| compound | space group | case | functional | remark | result |
|---|---|---|---|---|---|
| PbZn₁₅Ti₁₆O₄₈ | R3 | - | HSEsol | - | volume 10.1 Å³ per atom |
| SnSi29N40 | Pm | - | HSE06 hybrid DFT | - | computed band gap 5.42 eV |
| Rb2ZnSnSe4 | I-4 | - | HSE06 hybrid DFT | - | computed least direct gap 2.30 eV; computed band gap with spin-orbit coupling 2.26 eV |
| Sn₄SeBr₆ | Cm | - | HSE06 hybrid DFT | - | computed band gap 2.34 eV |
| CdIn4P4Se | R3m | - | r2SCAN meta-GGA | - | net moment 0.00 μB per atom |
| Rb₁₆Fe₁₅PdF₄₈ | Fmmm | - | r²SCAN+U | - | net moment 0.03 μB per atom |
| monoclinic lithium zirconium oxide | - | (110) face | r2SCAN meta-GGA | - | surface energy 0.98 J/m² |
| sodium triniobate (NaNb₃O₈) | P2₁/c | - | HSE06 hybrid DFT | - | computed least direct gap 4.63 eV; computed band gap with spin-orbit coupling 4.63 eV |
| Ag₃SnAs₇ | P2₁/m | - | HSE06 with spin-orbit coupling where it matters, averaged at 300 K, over all directions | - | mean hole mass in HSE06 0.77 mₑ |
| MgZn₇Ni₈O₁₆ | R3̄m | - | r²SCAN+U | - | computed band gap 2.44 eV |
| Cu₄Al₇SbO₁₆ | P2/m | - | r²SCAN+U | the magnetic order is undecided | largest atomic moment 0.46 μB; magnetisation 0.08 T; size of the spin polarisation at Fermi level 100 %; lead of parallel spins over the best other order -1 meV per magnetic atom |
| ZrVGe | P4/nmm | (001) face, sites: 2 | the study of adsorption in the RPA (on RPBE's orbitals and structures) | - | energy of CO on one atom less that at its best other site, in the RPA 0.60 eV |